{"compound": "manganese cobalt antimonide MnCo5Sb", "space_group": "P4/mmm, #123", "method": "LDA", "remark": "doubtful: the cells may be in different spin or electronic states, so their differences needn't come from the stated change", "density of electronic states g(E) within roughly 0.2 eV on either side of the Fermi level [states/eV per atom]": 1.279, "spin polarization near the Fermi level [%]": 14.52, "max. atomic spin moment ms [μ_B]": 0.749}
{"compound": "ZnSn3 intermetallic", "space_group": "I4/mmm, #139", "method": "rev-vdW-DF2", "remark": "doubtful", "density of electronic states g(E) within roughly 0.2 eV on either side of the Fermi level [states/eV per atom]": 0.488, "average vF [10⁵ m/s]": 11.38}